| compound | space group | theory | result |
|---|---|---|---|
| rhombohedral KPb2SbTe4 | R3m | derived from perturbation theory for the dielectric response (r²SCAN) | maximum refractive index n over all polarization directions 4.30; mean Born effective charge Z* of antimony 6.27 e |
| monoclinic NaTaOCl4 | C2 | derived from perturbation theory for the dielectric response (r²SCAN) | maximum refractive index n over all polarization directions 1.95; largest principal component of the Born dynamical charge on tantalum 9.55 e |
| monoclinic RbTlSb2Te4 | C2 | derived from perturbation theory for the dielectric response (r²SCAN) | maximum refractive index n over all polarization directions 3.90; mean Born effective charge Z* of antimony 3.31 e |
| rhombohedral TlYTe2 | R-3m | derived from perturbation theory for the dielectric response (r²SCAN) | maximum refractive index n over all polarization directions 3.04; mean Born effective charge Z* of thallium 2.25 e |
| orthorhombic PbSnS2 | Pmc2_1 | derived from perturbation theory for the dielectric response (r²SCAN) | maximum refractive index n over all polarization directions 3.60; mean Born effective charge Z* of tin 3.15 e |
| monoclinic K4HfTe3Cl2 | C2/m | derived from perturbation theory for the dielectric response (r²SCAN) | maximum refractive index n over all polarization directions 2.36; largest principal component of the Born dynamical charge on hafnium 6.31 e |
| trigonal In2S3 | - | derived from perturbation theory for the dielectric response (r²SCAN) | maximum refractive index n over all polarization directions 2.73; mean Born effective charge Z* of indium 3.32 e |
| monoclinic KSbSe2 | C2/c | derived from perturbation theory for the dielectric response (r²SCAN) | maximum refractive index n over all polarization directions 3.01; mean Born effective charge Z* of antimony 2.86 e |